First-principles data

clean Ge(100)-p(2×2) with buckled dimers, reaction SiH2Cl2 → SiH2Cl* + Cl*, 1.28 nm² cell, gas at 10 Pa / transition-state theory on optB88-vdW//r2SCAN+rVV10 (remark: r2SCAN+rVV10 missed its lab check on sticking probabilities; a by-product's leaving isn't counted; a lower path may exist; the product can fall back, so it assumes a further step that takes 1 s) / log₁₀ of the net reaction rate per surface site (s⁻¹) at 150 °C, side reactions ignored: 0.8 / log₁₀ of the net reaction rate per surface site (s⁻¹) at 250 °C, side reactions ignored: -0.6 / log₁₀ of the net reaction rate per surface site (s⁻¹) at 350 °C, side reactions ignored: -2.3 / log₁₀ of the net reaction rate per surface site (s⁻¹) at 450 °C, side reactions ignored: -3.6